Calculations on rhombohedral Ag5Sn (space group No. 155) with MACE-MPA-0 (machine-learned potential) yield an E_f of -0.01 eV per atom. With r2SCAN, we obtain for monoclinic AuBa2In3 (space group No. 8) (-1.5% isotropic strain within the (001) plane) (remark: without LO-TO splitting) a highest optical phonon frequency at Γ of 147 1/cm. Calculations on chalcopyrite-type zinc silicon phosphide (+0.5% isotropic strain within the (001) plane) with HSE06 yield a computed minimum vertical band gap of 1.948 eV. Measurements on unstrained ZnSiP2 (chalcopyrite, I-42d) find a smallest direct gap of 2.96 eV (298 K, at Gamma). Calculations on rhombohedral Br6Na2Ru (space group No. 148) with r2SCAN+rVV10 yield a lowest ω_opt(Γ) (< 0 if imaginary) of -178.9 1/cm. Calculations on TiVCo2P2 (space group P-4m2) with PBEsol yield a compression modulus of 204 GPa. With mBEEF, we obtain for monoclinic Mg2SSeTeZn (space group No. 5) an electron band mass of 0.24 m₀. Calculations on trigonal arsenic triselenide (space group No. 164) (at 4 gigapascals) with HSE06+D3 yield a unit-cell parameter a of 3.671 Å, a lattice parameter c of 9.108 Å, a ρ_calc of 6.041 g/cm3, a mean NN distance of 2.601 Å, a shortest Se–X distance (X in the first shell) of 2.569 Å and a longest Se–neighbour distance in the first coordination sphere of 2.730 Å. In experiments on As2Se3 (amorphous) at ambient pressure, the density is 4.62 g/cm³ (290 K). Calculations on orthorhombic BiLi2Rb4Sb (space group No. 38) (uniaxially strained by -3% along [001]) with PET-OMat-S (machine-learned potential) yield a strain-induced change in total energy of 1.568 meV atom⁻¹ and a σ (uniaxial, tension positive) of -0.513 GPa. Calculations on tetragonal Ir2VW (space group No. 123) with PBEsol yield a θ_D from the mean sound velocity of 414.8 K. With HSE06, we obtain for tetragonal AlAs4GaMgSn (space group No. 82) (at 1 gigapascals) a volume of 24.8 Å³ per atom. With AK13, we obtain for tetragonal ordered KNa0.5Li0.5Se (space group No. 115) (in the unit cell of K2NaLiS2) a computed band-gap energy of 5.90 eV. With WC, we obtain for tetragonal PbSe2Sr (space group No. 123) (remark: without LO-TO splitting) a highest optical phonon frequency at Γ of 157 1/cm.